Simulation summary

r²SCAN+rVV10 run on Pt2Ni (#164), treated as non-magnetic finished: formation energy = -0.02 eV/atom
r2SCAN meta-GGA run on Co4Zr3Si4 (#139) finished: magnetic moment per atom = 0.00 μ_B/atom
an optimally tuned hybrid (PBE-based) run on α-LiAlO2 (R-3m) finished: calculated Eg^dir − Eg (optimally tuned hybrid) = 0.10 eV, tuned short-range exact-exchange mixing parameter = 35.5 %, spread of the Wannier function used for tuning = 0.85 Å²
r2SCAN meta-GGA run on Ca7Bi2TeI6 (P-31m), (2-1-12) surface finished: ionisation energy = 4.14 eV
r²SCAN+rVV10 run on SnCd6Hg3Li2Te4Se8 (#16) finished: formation energy = -0.59 eV/atom
r²SCAN+rVV10 run on Cs4AuI3 (Im-3m) finished: magnetic moment per atom = 0.00 μ_B/atom
HSE06 hybrid DFT run on WFr3AsSe3 (#62) finished: calculated bandgap = 2.08 eV
HSE06 hybrid DFT run on BiMgCs (#129) finished: calculated smallest direct gap = 1.23 eV
r2SCAN meta-GGA run on Be2MgTe3 (#36) finished: cell volume per atom = 26.0 Å³ per atom
r2SCAN meta-GGA run on MgZnAl4As4Te2 (Pmn21) finished: cell volume per atom = 25.4 Å³ per atom
r2SCAN meta-GGA run on RbMgBi (P4/nmm) finished: calculated bandgap = 0.84 eV
r²SCAN+rVV10 run on Ti3HfPb4O16 (#13) finished: cell volume per atom = 11.9 Å³ per atom
r2SCAN meta-GGA run on Cu2BaO4 (#65) finished: area-averaged γ of the equilibrium crystal shape (ECS) = 0.49 J/m², percentage of total facet area from the dominant form in the equilibrium morphology = 76 %, degree of flatness of the equilibrium particle shape = 1.48, elongation ratio of the Wulff shape = 1.51, Wulff shape sphericity Ψ = 0.78, E_f of a 5 nm nanoparticle = -1.373 eV/atom
r2SCAN meta-GGA run on AlPtLa (#62) finished: current spin polarisation (positive for majority spin) = 0.00 %, smallest principal plasma frequency = 2.06 eV, intraband plasma frequency maximised over crystal directions = 2.94 eV, resistivity scaling figure of merit ρ0 × λ = 30.8 10⁻¹⁶ Ω m², resistivity–mean free path product along the most favorable axis = 26.6 10⁻¹⁶ Ω m², product of bulk resistivity and mean free path along the least favourable axis = 41.4 10⁻¹⁶ Ω m²
r2SCAN meta-GGA run on ReB2-type RuB2(10-10) slab (remark: on (10−10), O next to B, H to Ru) finished: Ea(H2O* dissociation, r2SCAN) = 0.36 eV, ETS for H2O dissociation in r2SCAN = -0.29 eV, EFS(H2O dissociation, adjacent fragments, r²SCAN) = -1.57 eV
r2SCAN meta-GGA run on Ni16LiSi24Te8 (#166) finished: magnetic moment per atom = 0.00 μ_B/atom
r2SCAN meta-GGA run on SnSc2O (#62) finished: cell volume per atom = 19.5 Å³ per atom
derived from the study of a defect (r²SCAN, against HSE06's band edges), and from the study of self-trapping (r²SCAN, with the carrier's self-interaction removed) run on weberite-type Ca2Sb2O7 finished: energy change on substituting a proton for a hole = -1.35 eV
r2SCAN meta-GGA run on Al4Pt2Ir4NbTa5Sb2 (#5) finished: density = 12.31 g/cc, energy relative to competing phases = 67 meV per atom, cohesive energy per atom = 6.53 eV/atom
r2SCAN meta-GGA run on Ni3ZnLi2O8 (#198) finished: formation energy = -1.38 eV/atom
r2SCAN meta-GGA run on Cs2LiPO4 (F-43m) finished: formation energy = -2.42 eV/atom
the study of adsorption in HSE06 (starting from r²SCAN+rVV10's structures) run on In4Cd4Pd4IrLi3(110) slab (#225) finished: HSE06 adsorption energy of C = 2.96 eV
r2SCAN meta-GGA run on WCaO4 (#60) finished: elongation ratio of the Wulff shape = 1.04, degree of flatness of the equilibrium particle shape = 1.13, percentage of total facet area from the dominant form in the equilibrium morphology = 49 %, area-averaged γ of the equilibrium crystal shape (ECS) = 0.61 J/m², E_f of a 5 nm nanoparticle = -2.780 eV/atom, Wulff shape sphericity Ψ = 0.89
r2SCAN meta-GGA run on ULa2O6 (#12) finished: density = 7.93 g/cc, energy relative to competing phases = -52 meV per atom, cohesive energy per atom = 7.05 eV/atom